First-principles data

[rev-vdW-DF2] TaCpN adsorbed on N-terminated ε-TaN(10-11): net Bader charge on the adsorbate = -0.26 e, work function change on adsorption (one adsorbate per 1.12 nm²) = -0.60 eV, highest harmonic wavenumber of the adsorbate = 3154 cm-1
[rev-vdW-DF2] CHCHCHCHCHC adsorbed on the Rh(111) surface: net Bader charge on the adsorbate = -0.57 e, work function change on adsorption (one adsorbate per 1.01 nm²) = -0.89 eV, highest harmonic wavenumber of the adsorbate = 3033 cm-1
[r2SCAN+rVV10] Si(OEt)4 adsorbed on amorphous Al2O3 with 7.2 OH per nm², coverage 0.45 per nm², intact (remark: one small patch, and a learned potential made the glass; the surface is metastable, as it has a lower form): net Bader charge on the adsorbate = 0.01 e, vacuum level shift on adsorption = -0.61 eV
[r2SCAN+rVV10] SiMe3(NHSiMe3) adsorbed on bare Co(0001), intact molecule, surface coverage 0.68 nm^-2 (remark: at best metastable, as a reacted form is lower in r2SCAN+rVV10): net Bader charge on the adsorbate = -0.03 e, work function change on adsorption = -0.54 eV, magnitude of the adsorbate's Hirshfeld spin moment = 0.06 μB
[r2SCAN+rVV10] dried amorphous SiO₂ with strained, exposed Si sites, 1.4 free OH/nm² and adsorbed SiHCl₃, intact molecule, surface coverage 0.69 nm^-2 (remark: one small patch, and a learned potential made the glass; the surface is metastable, as it has a lower form; at best metastable, as a reacted form is lower in r2SCAN+rVV10): net Bader charge on the adsorbate = 0.02 e, vacuum level shift on adsorption = -0.13 eV
[r2SCAN+rVV10] RuCp2 adsorbed on bare rutile SnO2(110), intact molecule, surface coverage 0.78 nm^-2: net Bader charge on the adsorbate = 0.22 e, vacuum level shift on adsorption = -1.37 eV
[rev-vdW-DF2] Co(cyclo[CCHCHCHCH]) adsorbed on Co/Si-terminated CoSi(100): net Bader charge on the adsorbate = -0.44 e, work function change on adsorption (one adsorbate per 1.17 nm²) = -0.28 eV, highest harmonic wavenumber of the adsorbate = 3140 cm-1
[r2SCAN+rVV10] atomic F adsorbed on W(110), with half a layer of O in threefold hollows (2×1), surface concentration 0.88E14 cm-2: net Bader charge on the adsorbate = -0.70 e, work function change on adsorption = 0.17 eV, magnitude of the adsorbate's Hirshfeld spin moment = 0.00 μB
[rev-vdW-DF2] CCHCHCHC adsorbed on Ru(0001) precovered with 3.9 N per nm², 1.02 nm² cell (remark: the layer rearranges into a higher form than its reference, and a lower one may exist; the search may have missed a lower arrangement of the layer): net Bader charge on the adsorbate = -0.89 e, work function change on adsorption = -0.60 eV, highest harmonic wavenumber of the adsorbate = 3069 cm-1
[rev-vdW-DF2] CHOH adsorbed on the Mo(111) surface: net Bader charge on the adsorbate = -0.80 e, work function change on adsorption (one adsorbate per 1.2 nm²) = 0.03 eV, highest harmonic wavenumber of the adsorbate = 3124 cm-1
[r2SCAN+rVV10] MoF₆ + bare rutile TiO₂(110) system, intact molecule, surface coverage 0.87 nm^-2 (remark: the gap nearly closes, so it's sensitive to the cell and method; at best metastable, as a reacted form is lower in r2SCAN+rVV10): net Bader charge on the adsorbate = -0.04 e, vacuum level shift on adsorption = -0.65 eV
[rev-vdW-DF2] F* on Ir(111) with 2.9 pre-adsorbed I* per nm², lateral cell area: 1.03 nm²: net Bader charge on the adsorbate = -0.63 e, work function change on adsorption = 0.21 eV, highest harmonic wavenumber of the adsorbate = 436 cm-1